Computed values

## Ti6Ga2As (titanium gallium arsenide) in P-62m
revTPSS results
density of electronic states g(E) within roughly 0.4 eV on either side of the Fermi level: 0.886 states/eV per atom

## intermetallic ZrMnRh2 in P4/mmm, neutral manganese vacancy defect, calculated in a cell of 32 atoms
GGA-PBEsol results
remark: not the ground state
density of electronic states g(E) within roughly 0.4 eV on either side of the Fermi level: 0.585 states/eV per atom
spin polarisation of the electronic states near the Fermi level: 9.14 %
total spin magnetic moment of the cell: 31.97 μ_B

## Hf4AlC2Sb in P-6m2, arsenic-on-antimony substitution, 1/4 substitution
mBEEF results
density of electronic states g(E) within roughly 0.4 eV on either side of the Fermi level: 0.357 states/eV per atom

## intermetallic Ba2SrAg2 in P4/mbm, neutral strontium antisite on the silver site, calculated in a cell of 30 atoms
GGA-PBEsol results
density of electronic states g(E) within roughly 0.4 eV on either side of the Fermi level: 0.879 states/eV per atom

## intermetallic Co3Cu2Al8 in Cmmm
r²SCAN results
density of electronic states g(E) within roughly 0.4 eV on either side of the Fermi level: 0.349 states/eV per atom

## Sc5SnSe4 in I4/m
GGA-PBEsol results
density of electronic states g(E) within roughly 0.4 eV on either side of the Fermi level: 0.506 states/eV per atom

## VNb2TaC4 (vanadium niobium tantalum carbide) in R-3m, nitrogen-on-carbon substitution (next to 3 Nb and 3 Ta), 1/16 substitution
HLE17 results
density of electronic states g(E) within roughly 0.4 eV on either side of the Fermi level: 0.468 states/eV per atom

## WTi2C2Si in P3m1, neutral silicon vacancy defect (next to 3 Ti and 3 W), calculated in a cell of 48 atoms
r2SCAN+D3(BJ)+SOC results
density of electronic states g(E) within roughly 0.4 eV on either side of the Fermi level: 0.386 states/eV per atom

## Sr14CaMg in P4/mmm, neutral Ca-on-Sr antisite (site 3 of 5), 32-atom cell
HSE results
density of electronic states g(E) within roughly 0.4 eV on either side of the Fermi level: 1.030 states/eV per atom

## intermetallic Be17Zr2 in R-3m, titanium-on-zirconium substitution, 1/4 substitution
GGA-PBEsol results
density of electronic states g(E) within roughly 0.4 eV on either side of the Fermi level: 0.172 states/eV per atom

## intermetallic FeCo3Ga2 in P4/mmm, copper-on-iron substitution, 1/4 substitution
r²SCAN results
remark: doubtful: the cells may be in different spin or electronic states, so their differences needn't come from the stated change
density of electronic states g(E) within roughly 0.4 eV on either side of the Fermi level: 0.469 states/eV per atom
spin polarisation of the electronic states near the Fermi level: -24.07 %
total spin magnetic moment of the cell: 16.12 μ_B

## PdNiGe (palladium nickel germanide) in P4/nmm, molybdenum-on-palladium substitution, x_Mo = 25%
MGGAC results
density of electronic states g(E) within roughly 0.4 eV on either side of the Fermi level: 0.596 states/eV per atom